Relaxed structures from a DFT study of Cr on Zn's site in ZnO (P63mc)

They can include metastable forms and reference structures, such as a clean host or a free molecule. Learned potentials proposed many of the starting structures, and made any amorphous part.

A periodic cell (CrO150Zn149, charge +2, net moment 2 μB), relaxed in HSE06:
300
Lattice="16.2469 0 0 -8.1234 14.0702 0 0 0 15.663" pbc="T T T"
Zn -0.066 1.911 0.021
Zn 3.315 1.911 0.021
Zn 1.624 4.704 0
Zn -4.877 10.244 0.021
Zn 8.126 10.244 0.021
Zn -1.613 10.311 0.001
Zn 4.861 10.311 0.001
Zn -3.187 13.172 0.021
Zn 6.435 13.172 0.021
O -6.499 13.132 1.781
O 0.003 1.864 1.978
O 3.246 1.864 1.978
O 6.493 1.873 1.972
O 9.748 1.875 1.97
O 13.003 1.873 1.972
O -1.622 4.686 1.97
O 1.624 4.682 1.98
O 4.871 4.686 1.97
O 8.122 4.691 1.97
O 11.374 4.691 1.97
O -3.252 7.509 1.97
O -0.001 7.504 1.975
O 3.25 7.504 1.975
O 6.501 7.509 1.97
O 9.748 7.511 1.972
O -4.884 10.327 1.978
O -1.632 10.322 1.98
O 1.624 10.319 1.975
O 4.88 10.322 1.98
O 8.132 10.327 1.978
O -3.262 13.136 1.978
O -0.006 13.132 1.97
O 3.254 13.132 1.97
O 6.51 13.136 1.978
Zn 4.89 0.948 2.633
Zn 8.127 0.94 2.603
Zn 11.368 0.94 2.603
Zn 14.605 0.948 2.633
Zn 1.624 1.007 2.639
Zn -0.005 3.768 2.617
Zn 3.254 3.768 2.617
Zn 6.502 3.755 2.603
Zn 9.748 3.752 2.599
Zn 12.994 3.755 2.603
Zn -1.626 6.566 2.601
Zn 1.624 6.57 2.605
Zn 4.874 6.566 2.601
Zn 8.122 6.562 2.603
Zn 11.373 6.562 2.603
Zn -3.238 9.368 2.617
Zn 0.003 9.378 2.605
Zn 3.246 9.378 2.605
Zn 6.486 9.368 2.617
Zn 9.748 9.361 2.633
Zn -4.815 12.16 2.639
Zn -1.609 12.19 2.617
Zn 1.624 12.195 2.601
Zn 4.857 12.19 2.617
Zn 8.063 12.16 2.639
O 1.624 0.919 4.581
O 4.867 0.935 4.601
O 8.12 0.937 4.585
O 11.376 0.937 4.585
O 14.628 0.935 4.601
O 0.002 3.742 4.592
O 3.246 3.742 4.592
O 6.495 3.75 4.585
O 13 3.75 4.585
O 9.748 3.752 4.582
O -1.627 6.565 4.584
O 1.624 6.563 4.587
O 4.875 6.565 4.584
O 8.124 6.57 4.585
O 11.372 6.57 4.585
O -3.257 9.388 4.592
O -0.003 9.382 4.587
O 3.252 9.382 4.587
O 6.506 9.388 4.592
O 9.748 9.387 4.601
O -4.891 12.204 4.581
O -1.635 12.197 4.592
O 1.624 12.196 4.584
O 4.884 12.197 4.592
O 8.139 12.204 4.581
Zn -0.003 1.878 5.238
Zn 3.252 1.878 5.238
Zn 6.504 1.879 5.222
Zn 9.748 1.877 5.21
Zn 12.992 1.879 5.222
Zn -1.627 4.691 5.217
Zn 1.624 4.693 5.222
Zn 4.875 4.691 5.217
Zn 8.124 4.69 5.21
Zn 11.372 4.69 5.21
Zn -3.25 7.502 5.217
Zn -0.001 7.504 5.212
Zn 3.249 7.504 5.212
Zn 6.498 7.502 5.217
Zn 9.748 7.498 5.222
Zn -4.874 10.315 5.238
Zn -1.623 10.317 5.222
Zn 1.624 10.319 5.212
Zn 4.871 10.317 5.222
Zn 8.123 10.315 5.238
Zn -3.247 13.134 5.238
Zn 0.001 13.133 5.217
Zn 3.247 13.133 5.217
Zn 6.495 13.134 5.238
Zn -6.499 13.132 5.266
O 0.004 1.871 7.216
O 3.244 1.871 7.216
O 6.495 1.874 7.205
O 9.748 1.875 7.194
O 13 1.874 7.205
O -1.623 4.689 7.2
O 1.624 4.687 7.204
O 4.872 4.689 7.2
O 8.122 4.691 7.194
O 11.373 4.691 7.194
O -3.25 7.506 7.2
O -0.001 7.504 7.196
O 3.249 7.504 7.196
O 6.499 7.506 7.2
O 9.748 7.508 7.205
O -4.876 10.325 7.216
O -1.628 10.32 7.204
O 1.624 10.319 7.196
O 4.876 10.32 7.204
O 8.125 10.325 7.216
O -6.499 13.132 7.236
O -3.256 13.131 7.216
O -0.003 13.132 7.2
O 3.251 13.132 7.2
O 6.505 13.131 7.216
Zn 4.877 0.94 7.837
Zn 8.126 0.938 7.822
Zn 11.369 0.938 7.822
Zn 14.618 0.94 7.837
Zn -0.002 3.757 7.83
Zn 3.25 3.757 7.83
Zn 6.5 3.755 7.822
Zn 9.748 3.752 7.817
Zn 12.995 3.755 7.822
Zn -1.624 6.567 7.821
Zn 1.624 6.569 7.82
Zn 4.872 6.567 7.821
Zn 8.122 6.563 7.822
Zn 11.374 6.563 7.822
Zn -3.246 9.377 7.83
Zn 0.002 9.379 7.82
Zn 3.246 9.379 7.82
Zn 6.494 9.377 7.83
Zn 9.748 9.376 7.837
Zn -1.62 12.193 7.83
Zn 1.624 12.193 7.821
Zn 4.868 12.193 7.83
Zn 1.624 0.945 7.854
Zn -4.868 12.191 7.854
Zn 8.117 12.191 7.854
O 1.624 0.942 9.849
O 4.873 0.938 9.829
O 8.124 0.937 9.809
O 11.372 0.937 9.809
O 14.623 0.938 9.829
O -0.001 3.752 9.82
O 3.249 3.752 9.82
O 6.498 3.753 9.809
O 9.748 3.752 9.804
O 12.998 3.753 9.809
O -1.624 6.567 9.809
O 1.624 6.567 9.807
O 4.873 6.567 9.809
O 8.122 6.566 9.809
O 11.373 6.566 9.809
O -3.25 9.38 9.82
O 0 9.38 9.807
O 3.248 9.38 9.807
O 6.499 9.38 9.82
O 9.748 9.381 9.829
O -4.871 12.192 9.849
O -1.625 12.195 9.82
O 1.624 12.193 9.809
O 4.874 12.195 9.82
O 8.12 12.192 9.849
Zn -0.011 1.888 10.438
Zn 3.26 1.888 10.438
Zn 6.509 1.882 10.428
Zn 9.748 1.879 10.427
Zn 12.987 1.882 10.428
Zn -1.63 4.695 10.429
Zn 1.624 4.698 10.43
Zn 4.878 4.695 10.429
Zn 8.125 4.689 10.427
Zn 11.37 4.689 10.427
Zn -3.248 7.498 10.429
Zn 0.001 7.505 10.427
Zn 3.248 7.505 10.427
Zn 6.496 7.498 10.43
Zn 9.748 7.492 10.428
Zn -4.87 10.303 10.438
Zn -1.618 10.314 10.43
Zn 1.624 10.317 10.427
Zn 4.867 10.314 10.43
Zn 8.118 10.303 10.438
Zn -6.499 13.132 10.419
Zn -3.234 13.136 10.438
Zn 0.006 13.134 10.43
Zn 3.243 13.134 10.43
Zn 6.482 13.136 10.438
O 6.501 1.877 12.42
O 9.748 1.877 12.416
O 12.995 1.877 12.42
O -1.625 4.689 12.421
O 1.624 4.691 12.422
O 4.873 4.689 12.421
O 8.124 4.69 12.416
O 11.371 4.69 12.416
O -3.251 7.505 12.421
O -0.001 7.504 12.417
O 3.249 7.504 12.417
O 6.499 7.505 12.421
O 9.748 7.502 12.42
O -1.625 10.318 12.422
O 1.624 10.318 12.417
O 4.873 10.318 12.422
O -6.499 13.132 12.45
O -0.002 13.133 12.421
O 3.25 13.133 12.421
O 0.003 1.873 12.45
O 3.245 1.873 12.45
O -4.875 10.323 12.45
O 8.124 10.323 12.45
O -3.254 13.131 12.45
O 6.503 13.131 12.45
Zn 1.624 0.948 12.965
Zn 4.892 0.949 13.035
Zn 8.129 0.94 13.037
Zn 11.366 0.94 13.037
Zn 14.603 0.949 13.035
Zn -0.002 3.771 13.036
Zn 3.25 3.771 13.036
Zn 6.503 3.757 13.037
Zn 9.748 3.752 13.038
Zn 12.992 3.757 13.037
Zn -1.622 6.568 13.035
Zn 1.624 6.573 13.037
Zn 4.871 6.568 13.035
Zn 8.121 6.56 13.037
Zn 11.374 6.56 13.037
Zn -3.234 9.37 13.036
Zn 0.005 9.377 13.037
Zn 3.243 9.377 13.037
Zn 6.483 9.37 13.036
Zn 9.748 9.359 13.035
Zn -4.866 12.189 12.965
Zn -1.608 12.186 13.036
Zn 1.624 12.191 13.035
Zn 4.857 12.186 13.036
Zn 8.114 12.189 12.965
O 4.867 0.934 15.03
O 8.12 0.932 15.026
O 11.376 0.932 15.026
O 14.629 0.934 15.03
O 0.015 3.731 15.031
O 3.234 3.731 15.031
O 6.491 3.753 15.026
O 9.748 3.752 15.026
O 13.004 3.753 15.026
O -1.622 6.568 15.025
O 1.624 6.563 15.027
O 4.87 6.568 15.025
O 8.119 6.572 15.026
O 11.376 6.572 15.026
O -3.26 9.404 15.031
O -0.003 9.382 15.027
O 3.251 9.382 15.027
O 6.509 9.404 15.031
O 9.748 9.388 15.03
O -1.651 12.192 15.031
O 1.624 12.19 15.025
O 4.899 12.192 15.031
O 1.624 0.756 15.102
O -5.032 12.285 15.102
O 8.281 12.285 15.102
Zn 9.748 1.876 15.649
Zn -1.626 4.698 15.65
Zn 4.874 4.698 15.65
Zn 8.123 4.69 15.649
Zn 11.372 4.69 15.649
Zn -3.244 7.5 15.65
Zn 6.492 7.5 15.65
Zn 6.519 1.888 15.654
Zn 12.976 1.888 15.654
Zn 0.003 7.506 15.654
Zn 3.245 7.506 15.654
Zn 9.748 7.48 15.654
Zn 1.624 10.314 15.654
Cr -6.499 13.132 15.655
Zn 0.007 13.129 15.65
Zn 3.242 13.129 15.65

A periodic cell (CrO150Zn149, charge +1, net moment 3 μB), relaxed in HSE06:
300
Lattice="16.2469 0 0 -8.1234 14.0702 0 0 0 15.663" pbc="T T T"
Zn -0.028 1.869 0.002
Zn 3.275 1.869 0.002
Zn -4.847 10.294 0.005
Zn -1.607 10.314 -0.002
Zn 4.856 10.314 -0.001
Zn 8.097 10.296 0.006
Zn -3.168 13.161 0.018
Zn 6.418 13.162 0.018
O -6.499 13.104 1.818
O 0.003 1.857 1.975
O 3.245 1.856 1.975
O 6.499 1.879 1.979
O 9.747 1.882 1.977
O 12.996 1.88 1.979
O -1.62 4.682 1.977
O 1.624 4.678 1.981
O 4.868 4.682 1.977
O 8.122 4.697 1.976
O 11.372 4.697 1.976
O -3.247 7.506 1.977
O 0.001 7.499 1.979
O 3.247 7.499 1.979
O 6.496 7.506 1.977
O 9.747 7.516 1.975
O -4.874 10.323 1.978
O -1.624 10.32 1.982
O 1.624 10.317 1.979
O 4.873 10.32 1.982
O 8.122 10.324 1.978
O -3.241 13.138 1.99
O 0.001 13.135 1.98
O 3.247 13.136 1.98
O 6.489 13.139 1.991
Zn 1.624 0.938 2.597
Zn 4.887 0.946 2.622
Zn 8.127 0.942 2.607
Zn 11.368 0.942 2.607
Zn 14.608 0.947 2.622
Zn -0.001 3.746 2.609
Zn 3.249 3.746 2.609
Zn 6.502 3.758 2.606
Zn 9.747 3.758 2.603
Zn 12.993 3.758 2.606
Zn -1.623 6.561 2.604
Zn 1.624 6.559 2.605
Zn 4.872 6.561 2.604
Zn 8.124 6.571 2.604
Zn 11.371 6.571 2.604
Zn -3.241 9.375 2.612
Zn 0.003 9.374 2.606
Zn 3.246 9.374 2.606
Zn 6.49 9.375 2.612
Zn 9.748 9.38 2.615
Zn -4.844 12.185 2.604
Zn -1.609 12.19 2.618
Zn 1.624 12.192 2.608
Zn 4.858 12.19 2.619
Zn 8.092 12.186 2.604
O 1.624 0.915 4.565
O 4.871 0.936 4.599
O 8.122 0.939 4.591
O 11.373 0.939 4.591
O 14.624 0.937 4.599
O 0.002 3.74 4.591
O 3.246 3.74 4.591
O 6.498 3.752 4.59
O 9.747 3.755 4.587
O 12.997 3.752 4.59
O -1.626 6.563 4.589
O 1.624 6.559 4.589
O 4.874 6.563 4.589
O 8.124 6.571 4.589
O 11.371 6.571 4.589
O -3.253 9.384 4.593
O -0.001 9.377 4.59
O 3.25 9.378 4.59
O 6.502 9.384 4.593
O 9.748 9.389 4.594
O -4.886 12.202 4.571
O -1.629 12.194 4.598
O 1.624 12.194 4.591
O 4.877 12.194 4.599
O 8.134 12.202 4.571
Zn 0.005 1.868 5.223
Zn 3.243 1.868 5.223
Zn 6.501 1.879 5.22
Zn 9.747 1.88 5.214
Zn 12.994 1.879 5.22
Zn -1.623 4.687 5.216
Zn 1.624 4.686 5.218
Zn 4.871 4.687 5.216
Zn 8.123 4.694 5.213
Zn 11.372 4.694 5.213
Zn -3.249 7.503 5.216
Zn 0 7.5 5.214
Zn 3.248 7.5 5.214
Zn 6.497 7.503 5.216
Zn 9.747 7.507 5.219
Zn -4.874 10.322 5.223
Zn -1.622 10.315 5.221
Zn 1.624 10.316 5.215
Zn 4.87 10.315 5.221
Zn 8.122 10.322 5.223
Zn -6.499 13.127 5.244
Zn -3.251 13.131 5.223
Zn 0.001 13.134 5.218
Zn 3.247 13.134 5.218
Zn 6.499 13.131 5.223
O 0.007 1.867 7.207
O 3.241 1.867 7.207
O 6.496 1.876 7.204
O 9.747 1.878 7.199
O 12.999 1.876 7.204
O -1.622 4.686 7.201
O 1.624 4.684 7.203
O 4.87 4.686 7.201
O 8.122 4.693 7.199
O 11.373 4.693 7.199
O -3.249 7.505 7.202
O 0 7.501 7.199
O 3.248 7.501 7.199
O 6.498 7.505 7.202
O 9.748 7.51 7.204
O -4.875 10.325 7.207
O -1.626 10.317 7.205
O 1.624 10.317 7.2
O 4.874 10.317 7.205
O 8.124 10.325 7.207
O -6.499 13.129 7.22
O -3.256 13.129 7.208
O -0.001 13.133 7.202
O 3.25 13.133 7.202
O 6.505 13.129 7.208
Zn 4.874 0.938 7.828
Zn 8.125 0.94 7.823
Zn 11.37 0.94 7.824
Zn 14.621 0.938 7.828
Zn 0 3.749 7.827
Zn 3.249 3.749 7.827
Zn 6.499 3.754 7.824
Zn 9.747 3.755 7.822
Zn 12.996 3.754 7.824
Zn -1.624 6.564 7.823
Zn 1.624 6.563 7.823
Zn 4.873 6.564 7.823
Zn 8.123 6.567 7.825
Zn 11.372 6.567 7.824
Zn -3.249 9.379 7.827
Zn 0.001 9.377 7.823
Zn 3.247 9.377 7.823
Zn 6.498 9.379 7.828
Zn 9.748 9.382 7.832
Zn -4.873 12.193 7.85
Zn -1.623 12.193 7.824
Zn 1.624 12.192 7.823
Zn 4.871 12.193 7.825
Zn 1.624 0.934 7.853
Zn 8.121 12.193 7.85
O 1.624 0.926 9.847
O 4.874 0.939 9.818
O 8.124 0.939 9.81
O 11.371 0.939 9.81
O 14.621 0.939 9.818
O 0 3.745 9.816
O 3.248 3.745 9.816
O 6.499 3.755 9.811
O 9.747 3.755 9.809
O 12.996 3.755 9.811
O -1.624 6.564 9.81
O 1.624 6.561 9.81
O 4.873 6.564 9.81
O 8.124 6.57 9.812
O 11.372 6.57 9.812
O -3.25 9.381 9.816
O 0.001 9.377 9.81
O 3.248 9.377 9.81
O 6.499 9.381 9.817
O 9.748 9.386 9.823
O -4.876 12.196 9.842
O -1.623 12.194 9.813
O 1.624 12.192 9.809
O 4.872 12.194 9.813
O 8.124 12.196 9.842
Zn -0.007 1.877 10.441
Zn 3.255 1.877 10.441
Zn 6.505 1.88 10.431
Zn 9.747 1.88 10.432
Zn 12.99 1.881 10.431
Zn -1.626 4.69 10.432
Zn 1.624 4.689 10.433
Zn 4.874 4.69 10.432
Zn 8.124 4.693 10.432
Zn 11.371 4.693 10.432
Zn -3.247 7.5 10.432
Zn 0.001 7.501 10.432
Zn 3.247 7.501 10.432
Zn 6.495 7.501 10.432
Zn 9.748 7.503 10.435
Zn -4.87 10.311 10.443
Zn -1.62 10.316 10.431
Zn 1.624 10.316 10.431
Zn 4.868 10.316 10.431
Zn 8.118 10.311 10.444
Zn -3.237 13.135 10.435
Zn 0.004 13.134 10.43
Zn 3.244 13.134 10.43
Zn 6.486 13.135 10.435
Zn -6.499 13.123 10.467
O 0.002 1.866 12.441
O 3.246 1.866 12.442
O 6.503 1.881 12.42
O 9.747 1.883 12.419
O 12.992 1.881 12.42
O -1.623 4.685 12.422
O 1.624 4.683 12.423
O 4.871 4.685 12.422
O 8.124 4.697 12.42
O 11.371 4.697 12.42
O -3.247 7.502 12.421
O 0.001 7.5 12.42
O 3.247 7.5 12.42
O 6.495 7.502 12.421
O 9.748 7.514 12.426
O -4.867 10.321 12.443
O -1.62 10.317 12.42
O 1.624 10.317 12.419
O 4.868 10.318 12.421
O 8.116 10.322 12.444
O -3.236 13.135 12.431
O 0.005 13.138 12.418
O 3.244 13.138 12.418
O 6.485 13.135 12.431
O -6.498 13.11 12.494
Zn 1.624 0.942 13.015
Zn 4.891 0.944 13.044
Zn 8.129 0.942 13.042
Zn 11.366 0.942 13.042
Zn 14.603 0.945 13.044
Zn -0.002 3.756 13.043
Zn 3.25 3.756 13.043
Zn 6.503 3.758 13.042
Zn 9.747 3.758 13.043
Zn 12.992 3.758 13.042
Zn -1.622 6.562 13.042
Zn 1.624 6.563 13.042
Zn 4.87 6.563 13.042
Zn 8.123 6.569 13.043
Zn 11.372 6.569 13.043
Zn -3.233 9.37 13.041
Zn 0.005 9.374 13.042
Zn 3.243 9.374 13.042
Zn 6.482 9.371 13.041
Zn 9.748 9.381 13.047
Zn -4.831 12.185 13.028
Zn -1.603 12.189 13.042
Zn 1.624 12.192 13.04
Zn 4.852 12.19 13.042
Zn 8.081 12.187 13.028
O 4.885 0.943 15.032
O 8.126 0.941 15.031
O 11.369 0.941 15.031
O 14.609 0.944 15.032
O 0.009 3.724 15.034
O 3.239 3.723 15.034
O 6.499 3.761 15.03
O 9.747 3.762 15.03
O 12.996 3.761 15.03
O -1.621 6.559 15.03
O 1.624 6.552 15.03
O 4.869 6.559 15.03
O 8.125 6.584 15.031
O 11.37 6.584 15.031
O -3.241 9.386 15.031
O 0.004 9.371 15.03
O 3.246 9.372 15.03
O 6.491 9.388 15.032
O 9.748 9.422 15.04
O -1.604 12.189 15.03
O 1.625 12.188 15.028
O 4.854 12.189 15.03
O 1.622 0.816 15.07
O -4.842 12.249 15.078
O 8.095 12.254 15.08
Cr -6.498 13.08 15.595
Zn 6.516 1.893 15.658
Zn 9.747 1.887 15.655
Zn 12.979 1.893 15.658
Zn -1.62 4.684 15.655
Zn 1.624 4.685 15.661
Zn 4.868 4.685 15.655
Zn 8.125 4.704 15.654
Zn 11.37 4.704 15.654
Zn -3.241 7.499 15.656
Zn 0.004 7.497 15.657
Zn 3.245 7.498 15.657
Zn 6.489 7.5 15.656
Zn 9.747 7.519 15.655
Zn 1.624 10.314 15.656
Zn 0.017 13.138 15.659
Zn 3.232 13.138 15.659

A periodic cell (CrO150Zn149, charge +2, net moment 2 μB), relaxed in DD-r2SCAN (23.1% exact exchange):
300
Lattice="16.1289 0 0 -8.0644 13.968 0 0 0 15.5288" pbc="T T T"
Zn -0.061 1.898 0.022
Zn 3.286 1.898 0.022
Zn 1.612 4.672 0.003
Zn -4.839 10.173 0.022
Zn -1.6 10.235 0.003
Zn 4.824 10.235 0.003
Zn 8.063 10.173 0.022
Zn -3.165 13.072 0.022
Zn 6.39 13.072 0.022
O -6.452 13.037 1.778
O 0.004 1.848 1.965
O 3.22 1.848 1.965
O 6.444 1.859 1.96
O 9.677 1.861 1.957
O 12.909 1.859 1.96
O 1.612 4.647 1.968
O -1.61 4.651 1.957
O 4.835 4.651 1.957
O 8.062 4.657 1.957
O 11.291 4.657 1.957
O -0.002 7.449 1.962
O 3.226 7.449 1.962
O -3.229 7.455 1.957
O 6.454 7.455 1.957
O 9.677 7.457 1.96
O -1.621 10.248 1.968
O 1.612 10.245 1.962
O 4.846 10.248 1.968
O -4.849 10.255 1.965
O 8.074 10.255 1.965
O -3.242 13.04 1.965
O -0.007 13.037 1.957
O 3.232 13.037 1.957
O 6.466 13.04 1.965
Zn 4.853 0.94 2.613
Zn 8.067 0.933 2.583
Zn 11.286 0.933 2.583
Zn 14.5 0.94 2.613
Zn 1.612 0.994 2.625
Zn -0.005 3.738 2.597
Zn 3.23 3.738 2.597
Zn 6.454 3.727 2.583
Zn 9.677 3.725 2.577
Zn 12.899 3.727 2.583
Zn -1.615 6.518 2.581
Zn 1.612 6.521 2.585
Zn 4.839 6.518 2.581
Zn 8.063 6.514 2.583
Zn 11.29 6.514 2.583
Zn -3.218 9.302 2.597
Zn 0.002 9.311 2.585
Zn 3.223 9.311 2.585
Zn 6.442 9.302 2.597
Zn 9.677 9.295 2.613
Zn -4.785 12.075 2.625
Zn -1.6 12.103 2.597
Zn 1.612 12.107 2.581
Zn 4.825 12.103 2.597
Zn 8.01 12.075 2.625
O 8.06 0.93 4.55
O 11.294 0.93 4.55
O 6.448 3.722 4.55
O 9.677 3.725 4.546
O 12.906 3.722 4.55
O -1.616 6.517 4.548
O 4.84 6.517 4.548
O 8.065 6.523 4.55
O 11.289 6.523 4.55
O 1.612 12.108 4.548
O 1.612 0.91 4.553
O 4.831 0.927 4.567
O 14.523 0.927 4.567
O 0.002 3.713 4.558
O 3.222 3.713 4.558
O 1.612 6.515 4.551
O -3.235 9.321 4.558
O -0.004 9.314 4.551
O 3.229 9.314 4.551
O 6.46 9.321 4.558
O 9.677 9.321 4.567
O -4.857 12.116 4.553
O -1.625 12.109 4.558
O 4.85 12.109 4.558
O 8.082 12.116 4.553
Zn -0.003 1.863 5.2
Zn 3.227 1.863 5.2
Zn 6.455 1.865 5.18
Zn 9.677 1.863 5.166
Zn 12.898 1.865 5.18
Zn -1.615 4.657 5.174
Zn 1.612 4.658 5.18
Zn 4.839 4.657 5.174
Zn 8.064 4.656 5.166
Zn 11.289 4.656 5.166
Zn -3.226 7.448 5.174
Zn -0.001 7.449 5.169
Zn 3.226 7.449 5.169
Zn 6.451 7.448 5.174
Zn 9.677 7.445 5.18
Zn -4.84 10.241 5.2
Zn -1.612 10.242 5.18
Zn 1.612 10.244 5.169
Zn 4.836 10.242 5.18
Zn 8.064 10.241 5.2
Zn -6.452 13.037 5.235
Zn -3.225 13.038 5.2
Zn 0.001 13.037 5.174
Zn 3.224 13.037 5.174
Zn 6.449 13.038 5.2
O 6.447 1.86 7.148
O 9.677 1.862 7.136
O 12.907 1.86 7.148
O -1.612 4.654 7.142
O 1.612 4.653 7.147
O 4.836 4.654 7.142
O 8.063 4.657 7.136
O 11.29 4.657 7.136
O -0.001 7.449 7.138
O 3.226 7.449 7.138
O -3.227 7.452 7.142
O 6.452 7.452 7.142
O 9.677 7.454 7.148
O -1.617 10.245 7.147
O 1.612 10.244 7.138
O 4.841 10.245 7.147
O -0.003 13.036 7.142
O 3.228 13.036 7.142
O 0.005 1.857 7.163
O 3.22 1.857 7.163
O -4.842 10.251 7.163
O 8.066 10.251 7.163
O -6.452 13.037 7.19
O -3.234 13.035 7.163
O 6.458 13.035 7.163
Zn 1.612 0.939 7.799
Zn 4.842 0.934 7.776
Zn 8.067 0.932 7.756
Zn 11.286 0.932 7.756
Zn 14.511 0.934 7.776
Zn -0.002 3.73 7.767
Zn 3.227 3.73 7.767
Zn 6.453 3.727 7.756
Zn 9.677 3.725 7.751
Zn 12.9 3.727 7.756
Zn -1.613 6.519 7.755
Zn 1.612 6.521 7.754
Zn 4.837 6.519 7.755
Zn 8.063 6.516 7.756
Zn 11.291 6.516 7.756
Zn -3.223 9.308 7.767
Zn 0.002 9.311 7.754
Zn 3.223 9.311 7.754
Zn 6.447 9.308 7.767
Zn 9.677 9.308 7.776
Zn -4.833 12.102 7.799
Zn -1.608 12.104 7.767
Zn 1.612 12.105 7.755
Zn 4.833 12.104 7.767
Zn 8.057 12.102 7.799
O 8.065 0.93 9.729
O 11.289 0.93 9.729
O -0.001 3.725 9.741
O 3.226 3.725 9.741
O 6.45 3.726 9.729
O 9.677 3.725 9.723
O 12.903 3.726 9.729
O -1.613 6.519 9.728
O 1.612 6.519 9.726
O 4.837 6.519 9.728
O 8.063 6.518 9.729
O 11.291 6.518 9.729
O -3.227 9.312 9.741
O 0 9.312 9.726
O 3.224 9.312 9.726
O 6.451 9.312 9.741
O -1.614 12.106 9.741
O 1.612 12.105 9.728
O 4.838 12.106 9.741
O 1.612 0.935 9.778
O 4.837 0.931 9.753
O 14.516 0.931 9.753
O 9.677 9.313 9.753
O -4.836 12.104 9.778
O 8.061 12.104 9.778
Zn 6.462 1.869 10.342
Zn 9.677 1.866 10.339
Zn 12.891 1.869 10.342
Zn -1.619 4.661 10.342
Zn 1.612 4.665 10.342
Zn 4.843 4.661 10.342
Zn 8.066 4.655 10.339
Zn 11.287 4.655 10.339
Zn -3.225 7.443 10.342
Zn 6.449 7.443 10.342
Zn 9.677 7.437 10.342
Zn 0.001 7.45 10.339
Zn 3.224 7.45 10.339
Zn -1.606 10.239 10.342
Zn 1.612 10.242 10.339
Zn 4.831 10.239 10.342
Zn -6.452 13.037 10.345
Zn 0.006 13.039 10.342
Zn 3.218 13.039 10.342
Zn -0.012 1.876 10.356
Zn 3.237 1.876 10.356
Zn -4.834 10.227 10.356
Zn 8.058 10.227 10.356
Zn -3.209 13.041 10.356
Zn 6.434 13.041 10.356
O 6.454 1.865 12.318
O 9.677 1.864 12.313
O 12.899 1.865 12.318
O -1.614 4.655 12.319
O 1.612 4.657 12.319
O 4.839 4.655 12.319
O 8.065 4.655 12.313
O 11.288 4.655 12.313
O -3.228 7.449 12.319
O -0.001 7.45 12.313
O 3.225 7.45 12.313
O 6.452 7.449 12.319
O 9.677 7.446 12.318
O -1.613 10.243 12.319
O 1.612 10.244 12.313
O 4.837 10.243 12.319
O -0.001 13.038 12.319
O 3.225 13.038 12.319
O 0.002 1.861 12.352
O 3.223 1.861 12.352
O -4.84 10.246 12.352
O 8.064 10.246 12.352
O -6.452 13.037 12.361
O -3.229 13.036 12.352
O 6.453 13.036 12.352
Zn 1.612 0.946 12.862
Zn 4.858 0.943 12.927
Zn 8.071 0.933 12.927
Zn 11.282 0.933 12.927
Zn 14.495 0.943 12.927
Zn -0.002 3.746 12.927
Zn 3.227 3.746 12.927
Zn 6.456 3.73 12.927
Zn 9.677 3.725 12.928
Zn 12.897 3.73 12.927
Zn -1.611 6.52 12.926
Zn 1.612 6.526 12.927
Zn 4.835 6.52 12.926
Zn 8.062 6.511 12.927
Zn 11.292 6.511 12.927
Zn -3.209 9.3 12.927
Zn 0.005 9.309 12.927
Zn 3.219 9.309 12.927
Zn 6.434 9.3 12.927
Zn 9.677 9.289 12.927
Zn -4.827 12.099 12.862
Zn -1.595 12.097 12.927
Zn 1.612 12.102 12.926
Zn 4.819 12.097 12.927
Zn 8.051 12.099 12.862
O 4.829 0.926 14.907
O 8.06 0.924 14.902
O 11.293 0.924 14.902
O 14.525 0.926 14.907
O 0.015 3.706 14.906
O 3.209 3.706 14.906
O 6.443 3.725 14.902
O 9.677 3.725 14.902
O 12.91 3.725 14.902
O -1.61 6.521 14.9
O 1.612 6.517 14.901
O 4.834 6.521 14.9
O 8.06 6.525 14.902
O 11.294 6.525 14.902
O -3.235 9.335 14.906
O -0.002 9.313 14.901
O 3.227 9.313 14.901
O 6.459 9.335 14.906
O 9.677 9.323 14.907
O -1.637 12.101 14.906
O 1.612 12.101 14.9
O 4.862 12.101 14.906
O 1.612 0.759 14.976
O -4.988 12.192 14.976
O 8.213 12.192 14.976
Zn 6.469 1.873 15.521
Zn 9.677 1.862 15.516
Zn 12.884 1.873 15.521
Zn -1.613 4.664 15.518
Zn 4.838 4.664 15.518
Zn 8.063 4.656 15.516
Zn 11.29 4.656 15.516
Zn -3.22 7.446 15.518
Zn 6.444 7.446 15.518
Zn 9.677 7.428 15.521
Zn 0.003 7.452 15.522
Zn 3.221 7.452 15.522
Zn 1.612 10.239 15.522
Cr -6.452 13.037 15.522
Zn 0.006 13.033 15.518
Zn 3.219 13.033 15.518
